We ran PBEsol+D3(BJ) on Cs₂Mg₂KTlTe₄ (Cm) (remark: doubtful: it includes the strain energy of another functional's geometry) and found that its E_mix (ref. CsMgTlTe₂ and CsMgKTe₂, both C2/m) is 2.564 meV/atom.